When the reaction C2H3O2* + H2O → AcOH + OH* at a full inhibitor layer of acetic acid (bound by AcOH + OH* → C2H3O2* + H2O; 6.7 per nm²) on amorphous HfO2 with 6.7×10¹⁴ OH/cm² (in-plane cell area 1.19 nm², pressure of the gas 10 Pa) is calculated with transition-state theory on r²SCAN+rVV10 (remark: this method missed its lab check on layers' densities and losses; a lower path may exist; an unconfirmed saddle; one patch of a glass that a learned potential made; the loss may only thin the layer; the top comes before the co-reactant splits; with estimated vibrations), the log₁₀ of the net reaction rate per surface site (s⁻¹) at 150 °C, side reactions ignored is -5.7, the log₁₀ of the net reaction rate per surface site (s⁻¹) at 250 °C, side reactions ignored is -3.6, the log₁₀ of the net reaction rate per surface site (s⁻¹) at 350 °C, side reactions ignored is -2.3 and the log₁₀ of the net reaction rate per surface site (s⁻¹) at 450 °C, side reactions ignored is -1.4.
When the reaction Ru(dmbd)(CO)3 → Ru(dmbd)(CO)2* + CO (Ru(dmbd)(CO)3 = tricarbonyl(2,3-dimethylbutadiene)ruthenium) on TiN(111), with a full layer of F in the places of the next N (0.93 nm² cell, gas at 10 Pa) is calculated with transition-state theory on optB88-vdW//r²SCAN+rVV10 (remark: r2SCAN+rVV10 missed its lab check on sticking probabilities; a higher saddle may lie on the way; an upper limit; the final products' energy is unknown; the product isn't quite the equation's), the log₁₀ of the net reaction rate per surface site (s⁻¹) at 150 °C, side reactions ignored is -11.8, the log₁₀ of the net reaction rate per surface site (s⁻¹) at 250 °C, side reactions ignored is -9.6, the log₁₀ of the net reaction rate per surface site (s⁻¹) at 350 °C, side reactions ignored is -8.1 and the log₁₀ of the net reaction rate per surface site (s⁻¹) at 450 °C, side reactions ignored is -6.9.
We ran transition-state theory on HSE06-D3(BJ)//r²SCAN+rVV10 on the reaction N-H* + Hf(NMe2)4 → N-Hf(NMe2)3* + HNMe2 (Hf(NMe2)4 = tetrakis(dimethylamido)hafnium) at a full inhibitor layer of 1,2-ethanedithiol (bound by ethanedithiol + NH2* → C2H5S2* + NH3; 3.4 per nm²) on NH2/NH-terminated amorphous Si3N4 (4.3 NH2/nm², 4.3 NH/nm²) (in-plane cell area 1.16 nm², pressure of the gas 10 Pa) (remark: not checked against measurements; an unconfirmed saddle; its edge-sharing tetrahedra may be unusually reactive; one patch of a glass that a learned potential made; the reference layer relaxed to a lower form; the separated products may be too high; the slab has a lower form; with estimated vibrations) and found that its log₁₀ of the net reaction rate per surface site (s⁻¹) at 150 °C, side reactions ignored is -22.6, its log₁₀ of the net reaction rate per surface site (s⁻¹) at 250 °C, side reactions ignored is -19.6 and its log₁₀ of the net reaction rate per surface site (s⁻¹) at 350 °C, side reactions ignored is -17.5.
We ran transition-state theory on rev-vdW-DF2//r²SCAN+rVV10 on the reaction MoO2Cl2 → MoOCl2* + O* at a full inhibitor layer of CF3C2H4SH (bound by CF3C2H4SH → C3H4SF3* + ½ H2; 5.9 per nm²), less one molecule per cell, on Mo(110) (clean surface) (in-plane cell area 1.54 nm², pressure of the gas 10 Pa) (remark: not checked against measurements; from a constrained structure, not a true saddle; other bonds change too; the inhibitors move aside, over an unknown barrier; the reference layer relaxed to a lower form; the top may be a constrained point on the way into the layer; with estimated vibrations) and found that its log₁₀ of the net reaction rate per surface site (s⁻¹) at 250 °C, side reactions ignored is -8.7, its log₁₀ of the net reaction rate per surface site (s⁻¹) at 400 °C, side reactions ignored is -6.9 and its log₁₀ of the net reaction rate per surface site (s⁻¹) at 550 °C, side reactions ignored is -5.6.
We ran transition-state theory on optB88-vdW//r²SCAN+rVV10 on the reaction Mo(NMe2)4 → Mo(NMe2)3* + NMe2* (Mo(NMe2)4 = tetrakis(dimethylamido)molybdenum) on amorphous WO3 surface bearing 4.1 OH groups per square nanometer, a model of the native oxide on W metal (in-plane cell area 1.46 nm², pressure of the gas 10 Pa) (remark: r2SCAN+rVV10 missed its lab check on sticking probabilities; from a constrained structure, not a true saddle; its electronic state is in doubt; one patch of a glass that a learned potential made; the product can fall back, so it assumes a further step that takes 1 s; with estimated vibrations) and found that its log₁₀ of the net reaction rate per surface site (s⁻¹) at 150 °C, side reactions ignored is 2.9, its log₁₀ of the net reaction rate per surface site (s⁻¹) at 250 °C, side reactions ignored is 2.6, its log₁₀ of the net reaction rate per surface site (s⁻¹) at 350 °C, side reactions ignored is 1.6 and its log₁₀ of the net reaction rate per surface site (s⁻¹) at 450 °C, side reactions ignored is -0.8.
We ran transition-state theory on HSE06-D3(BJ)//r²SCAN+rVV10 on the reaction butanal → butanal* (bound by its C and its O, with one of the surface's OH pulled off it and onto the C in the product's settled form) on amorphous Al2O3 with 7.2×10¹⁴ OH/cm² (in-plane cell area 1.11 nm², pressure of the gas 10 Pa) (remark: r2SCAN+rVV10 missed its lab check on sticking probabilities; includes a surface proton's move; one patch of a glass that a learned potential made; the product can fall back, so it assumes a further step that takes 1 s; the slab has a lower form) and found that its log₁₀ of the net reaction rate per surface site (s⁻¹) at 150 °C, side reactions ignored is -6.3, its log₁₀ of the net reaction rate per surface site (s⁻¹) at 250 °C, side reactions ignored is -6.4, its log₁₀ of the net reaction rate per surface site (s⁻¹) at 350 °C, side reactions ignored is -7.7 and its log₁₀ of the net reaction rate per surface site (s⁻¹) at 450 °C, side reactions ignored is -8.7.
We ran transition-state theory on r²SCAN+rVV10 on the reaction Ru(tmm)(CO)3 → Ru(tmm)(CO)2* + CO* (Ru(tmm)(CO)3 = tricarbonyl(trimethylenemethane)ruthenium) at a full inhibitor layer of trimethoxy(propyl)silane (bound by Si(nPr)(OMe)3 → SiC6H15O3* + ½ H2; 1.4 per nm²) on Co(0001) (clean surface) (in-plane cell area 1.47 nm², pressure of the gas 10 Pa) (remark: not checked against measurements; from a constrained structure, not a true saddle; the inhibitors move aside, over an unknown barrier; the product can fall back, so it assumes a further step that takes 1 s; with estimated vibrations) and found that its log₁₀ of the net reaction rate per surface site (s⁻¹) at 250 °C, side reactions ignored is 4.1 and its log₁₀ of the net reaction rate per surface site (s⁻¹) at 350 °C, side reactions ignored is 1.6.
We ran transition-state theory on r²SCAN+rVV10 on the reaction MoCl5 → MoCl4* + Cl* at a full inhibitor layer of (dimethylamino)trimethylsilane (bound by SiMe3(NMe2) + H* → SiC3H9* + C2H7N; 2.7 per nm²), less one molecule per cell, on amorphous MoO3 with 4.1 × 10¹⁴ OH/cm² (model of Mo native oxide) (in-plane cell area 1.46 nm², pressure of the gas 10 Pa) (remark: not checked against measurements; a structure isn't fully relaxed; a surface atom is drawn up, over an unknown barrier; from a constrained structure, not a true saddle; one patch of a glass that a learned potential made; the product can fall back, so it assumes a further step that takes 1 s; with estimated vibrations) and found that its log₁₀ of the net reaction rate per surface site (s⁻¹) at 250 °C, side reactions ignored is -7.2, its log₁₀ of the net reaction rate per surface site (s⁻¹) at 400 °C, side reactions ignored is -8.6 and its log₁₀ of the net reaction rate per surface site (s⁻¹) at 550 °C, side reactions ignored is -9.5.
We ran transition-state theory on optB88-vdW//r²SCAN+rVV10 on the reaction [C2H5O]* + HfI4 → I* + [C2H5O]HfI3 at a full inhibitor layer of ethanol (bound by EtOH → C2H5O* + ½ H2; 6.7 per nm²) on W(110) (clean surface) (in-plane cell area 1.48 nm², pressure of the gas 10 Pa) (remark: not checked against measurements; a lower path may exist; from a constrained structure, not a true saddle; the separated products may be too high; the top may be a constrained point on the way into the layer; with estimated vibrations) and found that its log₁₀ of the net reaction rate per surface site (s⁻¹) at 150 °C, side reactions ignored is -8.4, its log₁₀ of the net reaction rate per surface site (s⁻¹) at 250 °C, side reactions ignored is -7.2 and its log₁₀ of the net reaction rate per surface site (s⁻¹) at 350 °C, side reactions ignored is -6.3.
When the reaction [C6H5N]H* + Ru(EtCp)2 → [C6H5N]Ru(EtCp)* + EtCpH (Ru(EtCp)2 = bis(ethylcyclopentadienyl)ruthenium) at a full inhibitor layer of aniline (bound by aniline → C6H6N* + H*; 1.4 per nm²), less one molecule per cell, on amorphous SiO2 after drying, with exposed, strained Si and a free OH coverage of 1.4 per nm² (in-plane cell area 1.45 nm², pressure of the gas 10 Pa) is calculated with transition-state theory on ωB97M-V//r²SCAN+rVV10 (remark: not checked against measurements; crowded by its periodic images; one patch of a glass that a learned potential made; the slab has a lower form; with estimated vibrations), the log₁₀ of the net reaction rate per surface site (s⁻¹) at 150 °C, side reactions ignored is -29.2, the log₁₀ of the net reaction rate per surface site (s⁻¹) at 250 °C, side reactions ignored is -24.2 and the log₁₀ of the net reaction rate per surface site (s⁻¹) at 350 °C, side reactions ignored is -20.8.
When the reaction C5H13O2Si* + H2O → C5H14O3Si + H* at a full inhibitor layer of trimethoxy(propyl)silane (bound by Si(nPr)(OMe)3 → SiC5H13O2* + CH3O*; 1.3 per nm²) on bare TiSi2(001) in the C54 phase (in-plane cell area 1.57 nm², pressure of the gas 10 Pa) is calculated with transition-state theory on r²SCAN+rVV10 (remark: this method missed its lab check on layers' densities and losses; a higher saddle may lie on the way; other bonds change too; the slab has a lower form; with estimated vibrations), the log₁₀ of the net reaction rate per surface site (s⁻¹) at 150 °C, side reactions ignored is 0.8, the log₁₀ of the net reaction rate per surface site (s⁻¹) at 250 °C, side reactions ignored is 1.6, the log₁₀ of the net reaction rate per surface site (s⁻¹) at 350 °C, side reactions ignored is 1.7 and the log₁₀ of the net reaction rate per surface site (s⁻¹) at 450 °C, side reactions ignored is 1.7.
When the reaction Si2Cl6 → Si2Cl5* + Cl* at a full inhibitor layer of aniline (bound by aniline → C6H6N* + ½ H2; 5.4 per nm²) on bare Cu(111) (1.48 nm² cell, gas at 10 Pa) is calculated with transition-state theory on r²SCAN+rVV10 (remark: not checked against measurements; a surface atom is drawn up, over an unknown barrier; from a constrained structure, not a true saddle; its electronic state is in doubt; the final products' energy is unknown; with estimated vibrations), the log₁₀ of the net reaction rate per surface site (s⁻¹) at 250 °C, side reactions ignored is -38.9, the log₁₀ of the net reaction rate per surface site (s⁻¹) at 400 °C, side reactions ignored is -30.2 and the log₁₀ of the net reaction rate per surface site (s⁻¹) at 550 °C, side reactions ignored is -24.7.
We ran transition-state theory on rev-vdW-DF2//r²SCAN+rVV10 on the reaction WF5* + H2 → WHF4* + HF on Cu2O(100) with 5.6 bridging OH per nm² (a model of copper's native oxide), carrying the product of O-H* + WF6 → O-WF5* + HF (1.43 nm² cell, gas at 10 Pa) (remark: not checked against measurements; the path was followed in a higher electronic state) and found that its log₁₀ of the net reaction rate per surface site (s⁻¹) at 150 °C, side reactions ignored is -16.5, its log₁₀ of the net reaction rate per surface site (s⁻¹) at 250 °C, side reactions ignored is -12.9, its log₁₀ of the net reaction rate per surface site (s⁻¹) at 350 °C, side reactions ignored is -10.5 and its log₁₀ of the net reaction rate per surface site (s⁻¹) at 450 °C, side reactions ignored is -8.8.
When the reaction [C5H14NSi]* + Ru(EtCp)2 → EtCp* + [C5H14NSi]Ru(EtCp)* (Ru(EtCp)2 = bis(ethylcyclopentadienyl)ruthenium) at a full inhibitor layer of (dimethylamino)trimethylsilane (bound by SiMe3(NMe2) → SiC5H14N* + ½ H2; 2.2 per nm²) on Ru(10-10) (clean surface) (in-plane cell area 0.92 nm², pressure of the gas 10 Pa) is calculated with transition-state theory on r²SCAN+rVV10 (remark: not checked against measurements; from a constrained structure, not a true saddle; its electronic state is in doubt; r2SCAN+rVV10's magnetism here may be an artefact; the final products' energy is unknown; with estimated vibrations), the log₁₀ of the net reaction rate per surface site (s⁻¹) at 150 °C, side reactions ignored is -42.7, the log₁₀ of the net reaction rate per surface site (s⁻¹) at 250 °C, side reactions ignored is -34.7 and the log₁₀ of the net reaction rate per surface site (s⁻¹) at 350 °C, side reactions ignored is -29.2.
We ran transition-state theory on rev-vdW-DF2//r²SCAN+rVV10 on the reaction Ge-H* + Ru(EtCp)2 → Ge-Ru(EtCp)* + EtCpH (Ru(EtCp)2 = bis(ethylcyclopentadienyl)ruthenium) on H-terminated Ge(100)-(2×1), one H per surface dimer atom (in-plane cell area 1.28 nm², pressure of the gas 10 Pa) (remark: this method missed its lab check on sticking probabilities; a lower path may exist; with estimated vibrations) and found that its log₁₀ of the net reaction rate per surface site (s⁻¹) at 150 °C, side reactions ignored is -17.2, its log₁₀ of the net reaction rate per surface site (s⁻¹) at 250 °C, side reactions ignored is -13.1, its log₁₀ of the net reaction rate per surface site (s⁻¹) at 350 °C, side reactions ignored is -10.2 and its log₁₀ of the net reaction rate per surface site (s⁻¹) at 450 °C, side reactions ignored is -8.2.
When the reaction pyridine → C5H4N* + H* (by C-H scission, with the H going to the surface's N) on bare cubic TaN(100), distorted (1.54 nm² cell, gas at 10 Pa) is calculated with transition-state theory on rev-vdW-DF2//r²SCAN+rVV10 (remark: this method missed its lab check on sticking probabilities; a structure isn't fully relaxed; its electronic state is in doubt; the ideal slab's distortion is peculiar to this cell; the product can fall back, so it assumes a further step that takes 1 s; with estimated vibrations), the log₁₀ of the net reaction rate per surface site (s⁻¹) at 150 °C, side reactions ignored is -11.3, the log₁₀ of the net reaction rate per surface site (s⁻¹) at 250 °C, side reactions ignored is -8.9, the log₁₀ of the net reaction rate per surface site (s⁻¹) at 350 °C, side reactions ignored is -7.3 and the log₁₀ of the net reaction rate per surface site (s⁻¹) at 450 °C, side reactions ignored is -6.2.
When the reaction Mo(NMe2)3* + H2 → MoH(NMe2)2* + HNMe2 on wurtzite CoO(0001) with 5.7 bridging OH per nm² (a model of cobalt's native oxide), carrying the product of O-H* + Mo(NMe2)4 → O-Mo(NMe2)3* + HNMe2 (in-plane cell area 1.40 nm², pressure of the gas 10 Pa) is calculated with transition-state theory on optB88-vdW//r²SCAN+rVV10 (remark: not checked against measurements; a higher saddle may lie on the way; its electronic state is in doubt; the precursor's own reaction is doubtful; the reference surface relaxed to a lower form; this method nearly closes the oxide's gap), the log₁₀ of the net reaction rate per surface site (s⁻¹) at 150 °C, side reactions ignored is -3.8, the log₁₀ of the net reaction rate per surface site (s⁻¹) at 250 °C, side reactions ignored is -2.5, the log₁₀ of the net reaction rate per surface site (s⁻¹) at 350 °C, side reactions ignored is -1.6 and the log₁₀ of the net reaction rate per surface site (s⁻¹) at 450 °C, side reactions ignored is -1.0.
We ran transition-state theory on HSE06-D3(BJ)//r²SCAN+rVV10 on the reaction Ru(dmbd)(CO)3 → RuC9H10O3* (in which its C bonds to the surface's O; Ru(dmbd)(CO)3 = tricarbonyl(2,3-dimethylbutadiene)ruthenium) on amorphous InGaZnO4 with 6.9×10¹⁴ OH/cm² (in-plane cell area 1.16 nm², pressure of the gas 10 Pa) (remark: r2SCAN+rVV10 missed its lab check on sticking probabilities; one patch of a glass that a learned potential made; the product can fall back, so it assumes a further step that takes 1 s; the slab has a lower form; with estimated vibrations) and found that its log₁₀ of the net reaction rate per surface site (s⁻¹) at 150 °C, side reactions ignored is -7.4, its log₁₀ of the net reaction rate per surface site (s⁻¹) at 250 °C, side reactions ignored is -8.9, its log₁₀ of the net reaction rate per surface site (s⁻¹) at 350 °C, side reactions ignored is -10.0 and its log₁₀ of the net reaction rate per surface site (s⁻¹) at 450 °C, side reactions ignored is -10.7.
We ran transition-state theory on ωB97M-V//r²SCAN+rVV10 on the reaction N-H* + Si(nPr)(OMe)3 → N-Si(nPr)(OMe)2* + MeOH (Si(nPr)(OMe)3 = trimethoxy(propyl)silane) on AlN(0001) with θ(NH2) = 0.75 and θ(NH3) = 0.25 per top-layer Al atom (in-plane cell area 1.00 nm², pressure of the gas 10 Pa) (remark: r2SCAN+rVV10 missed its lab check on sticking probabilities; a higher saddle may lie on the way; an unconfirmed saddle; from a constrained structure, not a true saddle; the polar slab has an unscreened field) and found that its log₁₀ of the net reaction rate per surface site (s⁻¹) at 150 °C, side reactions ignored is -20.4, its log₁₀ of the net reaction rate per surface site (s⁻¹) at 250 °C, side reactions ignored is -17.5, its log₁₀ of the net reaction rate per surface site (s⁻¹) at 350 °C, side reactions ignored is -15.5 and its log₁₀ of the net reaction rate per surface site (s⁻¹) at 450 °C, side reactions ignored is -14.1.